First-principles data

Q: What does r2SCAN+rVV10 give for wurtzite AlN with Sc on 50% of the cation sites (stress-free, one quasi-random Al24Sc24N48 cell, uniform polarization reversal through the layered hexagonal structure)?
A: The volume per cation site (at the transition state) is 23.19 Å³, the c/a ratio (at the transition state) is 1.281 and the theoretical band gap (at the transition state) is 1.6 eV.

Task: estimate the r2SCAN+rVV10 result for polar orthorhombic (Pca21) Hf0.5Zr0.5O2 with V on 12.5% of the cation sites and N on 6.25% of the anion sites (stress-free, one quasi-random Hf14Zr14V4O60N4 cell).
Answer: volume per cation site 33.54 Å³ and mean polar displacement of the anions from their fluorite sites 0.186 Å

Task: estimate the r2SCAN+rVV10 result for polar orthorhombic (Pca21) HfO2 with Ni on 9.38% of the cation sites and compensating vacancies on 4.69% of the O sites (zero stress, single Hf29Ni3O61 SQS, homogeneous polarization switching via Pbcm, O ions crossing the cation planes).
Answer: volume per cation site (at the transition state) 32.12 Å³ and theoretical band gap (at the transition state) 1.9 eV

Q: What does r2SCAN+rVV10 give for HfO2 in the orthorhombic Pbcn structure (unstrained)?
A: The volume per cation site is 36.43 Å³.

Task: estimate the r2SCAN+rVV10 result for wurtzite Al0.67Sc0.33N doped with 16.7% B on the cation sites ((0001) thin film, in-plane biaxial strain 0%, one Al24Sc16B8N48 quasirandom supercell, homogeneous ferroelectric switching along the path through the planar h-BN-like configuration).
Answer: volume per cation site (at the transition state) 20.63 Å³, c/a ratio (at the transition state) 1.430 and theoretical band gap (at the transition state) 1.4 eV

Task: estimate the r2SCAN+rVV10 result for polar orthorhombic (Pca21) ZrO2 with Sc on 18.8% of the cation sites and compensating vacancies on 4.69% of the O sites (zero stress, single Zr26Sc6O61 SQS, homogeneous polarization switching via Pbcm, O ions crossing the cation planes) (remark: a more distorted form of the stress-free polar phase is lower).
Answer: volume per cation site (at the transition state) 33.15 Å³ and theoretical band gap (at the transition state) 3.5 eV

Q: What does r2SCAN+rVV10 give for wurtzite Al0.75Sc0.25N doped with 8.33% Y on the cation sites ((0001) film, +2% epitaxial strain, one Al32Sc12Y4N48 SQS supercell)?
A: The volume per cation site is 23.86 Å³, the c/a ratio is 1.466, the mean internal parameter u is 0.4067 and the mean in-plane stress (positive if tensile) is 5.4 GPa.

Q: What does r2SCAN+rVV10 give for the tetragonal (P42/nmc) phase of ZrO2 with cation-site Ta on 6.25% of cation sites and anion-site N on 3.12% of anion sites (fully relaxed Zr30Ta2O62N2 supercell, one special quasi-random structure)?
A: The volume per cation site is 33.64 Å³.